First-principles data

hybrid DFT (HSE06) predicts that a zinc substitutional on gallium (Zn(Ga)) (site 1 of 3) in In2Ga5Sb7 (I-4m2, no. 119) (1 in 10) has a substitutional energy of 0.61 eV.
vdW-DF-cx gives Ti4Fe (I4/m, no. 87) an average DOS within approximately ±0.2 eV of the Fermi level of 1.341 states/eV per atom.
SCAN predicts that RbAgO2 (Cmcm) has a volume of 20.9 Å3/atom.
DFT (r2SCAN) gives the neutral vacancy (Vac(Si)) (site 1 of 9) in Si (P21/m, no. 11) (36-atom cell, from the pure elements) (remark: doubtful: the cell, or its vacuum, may be too small for this result) an energy of formation of 2.30 eV.
DFT (r2SCAN) predicts that the WTi2O6 (10-10) surface (P-31m, no. 162) (4.3 Å film) has a net spin moment of 0.22 μB/atom.
DFT (r2SCAN) gives an iron substitutional on platinum (Fe(Pt)) in a sheet of PtS2 (25% Fe) a total magnetic moment per cell of 2 Bohr magnetons and a maximum atom-resolved spin moment of 2.141 Bohr magnetons.
DFT (r2SCAN) gives Nb4WMo5 (P4/mmm) a lattice parameter along the a axis of 3.205 Å, a lattice parameter c of 16.07 Å, a density ρ of 10.41 g cm⁻³, an average nearest-neighbour interatomic distance of 2.770 Å and a smallest interatomic separation of 2.748 Å.
GLLB-SC gives HgPF6Br (P1, no. 1) a calculated minimum direct band gap of 4.019 eV.
r2SCAN+SOC predicts that HfTi2Mo9 (Immm) has an average DOS within approximately ±0.4 eV of the Fermi level of 0.658 states/eV per atom and a ΔH_mix relative to TiMo3 (Immm) and HfMo3 (Immm) of 4.912 meV atom⁻¹.
HISS gives an oxygen substitutional on fluorine (O(F)) (site 1 of 3) in CaPdF5 (C2/c, no. 15) (5% O) (remark: doubtful: a missing or small moment may come from starting with too little spin, or none) a total magnetic moment per cell of 1 Bohr magnetons and a maximum atom-resolved spin moment of 0.705 Bohr magnetons.
DFT (PBEsol) predicts that Hf substituting for Sc in Sc2IrAl (Fm-3m) (1 in 16) has a substitutional energy of 0.36 eV.
vdW-DF2 predicts that a neutral V-on-Fe antisite (site 2 of 6) in VFe14Ir (Cmmm) (32-atom cell) (remark: doubtful) has an average DOS within approximately ±0.4 eV of the Fermi level of 0.879 states/eV per atom, a spin polarization P close to the Fermi level of 4.78 %, a total magnetic moment per cell of 57.31 Bohr magnetons and a maximum atom-resolved spin moment of 2.407 Bohr magnetons.
PBEsol+DMFT gives a cadmium substitutional on aluminum (Cd(Al)) in Fe3GaAl (R-3m, no. 166) (25% Cd) a largest long-lived d-shell local moment in the paramagnetic state of 1.333 Bohr magnetons and a max. d-shell μ_inst of 2.115 Bohr magnetons.
mBEEF gives the Sn4GeTe5 (11-20) surface (R-3m, no. 166) (6.6 Å film) (remark: doubtful: it includes the strain energy of another functional's geometry) a γ_surf of 0.36 J/m^2.
MS-PBEl predicts that BaAsF (Cmcm, no. 63) (remark: doubtful: it includes the strain energy of another functional's geometry) has an E_f of -2.35 eV atom⁻¹.
DFT-LDA gives KRbSn2O3 (R-3m) a m_e* of 0.29 mₑ.
r2SCAN+D3(BJ) gives Ca2Ir4ZnGa3 (P-4m2, no. 115) an average DOS within approximately ±0.4 eV of the Fermi level of 0.358 states/eV per atom.
hybrid DFT (HSE06) gives Au3In4 (C2/m, no. 12) an average DOS within approximately ±0.4 eV of the Fermi level of 0.314 states/eV per atom.
DFT (PBEsol) gives In2SeS (P2/m, no. 10) (remark: doubtful) a m_e* of 0.19 mₑ.
r2SCAN+rVV10 predicts that the NiSnSb (100) surface (Pmn21, no. 31) (10.3 Å film) has a WF of 4.49 eV.
DFT (PBEsol) predicts that AgZn2AlSe4 (I-42m) has a lowest Γ-point phonon frequency excluding acoustic modes (imaginary reported as negative) of 44.41 cm-1.
r2SCAN+rVV10 gives a tin substitutional on carbon (Sn(C)) (site 1 of 3) in Ge7Si4C3 (Cm, no. 8) (1 in 9) an average DOS within approximately ±0.4 eV of the Fermi level of 0.058 states/eV per atom.
WC gives the (110) surface of Y5CuIn4 (P4/mmm) (7.4 Å film) (remark: doubtful: it includes the strain energy of another functional's geometry) a γ_surf of 1.12 J/m^2.
DFT-LDA gives a zinc substitutional on palladium (Zn(Pd)) (next to 3 Au, 5 Mg and 4 Pd) in Mg4Pd5Au4 (P-1, no. 2) (1 in 10) an average DOS within approximately ±0.4 eV of the Fermi level of 0.325 states/eV per atom.
PET-OMat-S (machine-learned potential) gives Y4SiSbTe2 (P2/m, no. 10) a G_VRH of 33.74 GPa, a Young's modulus E in the Hill approximation of 84.87 GPa and an isotropic Poisson ratio (VRH) of 0.258.
AM05 predicts that a neutral titanium antisite on the zirconium site (Ti(Zr)) in CrTi2ZrN4 (P4/mmm, no. 123) (32-atom cell) (remark: doubtful) has a total magnetic moment per cell of 10.11 Bohr magnetons.
DFT (PBEsol) predicts that the Hg5S2Te3 (100) surface (I-4m2, no. 119) (8.9 Å film) (remark: doubtful: the cells may differ in a second way, such as a distortion that only some of them made, so their differences needn't come from the stated change) has a conduction band minimum below the vacuum level of 4.62 eV.
DFT (PBEsol) predicts that a neutral Hf vacancy (site 3 of 3) in Hf6VC7 (C2/m) (42-atom cell) (remark: doubtful: the average over energy may be far from the value at the Fermi level itself, and can even change the other way) has an average DOS within approximately ±0.4 eV of the Fermi level of 0.242 states/eV per atom.
DFT (r2SCAN) gives the (11-20) surface of Ti4SnN2O (P-6m2) (4.6 Å film) a γ_surf of 1.92 J/m^2.
vdW-DF2 predicts that Ag4In (I4/m, no. 87) has a compression modulus of 50 GPa.
r2SCAN+SOC predicts that a neutral carbon antisite on the germanium site (C(Ge)) (site 3 of 6) in Ge6Si5C3 (Cm, no. 8) (28-atom cell) has an average DOS within approximately ±0.4 eV of the Fermi level of 0.050 states/eV per atom.
hybrid DFT (HSE06) predicts that a (110) surface slab of TiPd2Sn (about 9 Å thick) has a calculated band gap of 0.00 eV.